Simulation summary

We ran DFT-PBEsol on grain boundary diffusion of Cu along the Σ3(112)[1-10] symmetric tilt boundary of fcc Ir (remark: the same calculation in r2SCAN missed its lab check; may depend on the cell's width) and found that its activation energy in the easiest direction minus the bulk's is -0.98 eV and its activation energy in the easiest direction minus the bulk's, plus the segregation energy is -1.18 eV.